We ran r2SCAN+rVV10 shifted to the HSE06 gap on C10H14O3 (space group P2_1, #4) and found that its static refractive index n(0) is 1.66, its electronic part of the relative permittivity (εel) is 2.77, its real part of the complex refractive index at 589 nm is 1.69, its long-wavelength birefringence is 0.210, its optical birefringence at 589 nm is 0.244 and its Abbe no. is 34.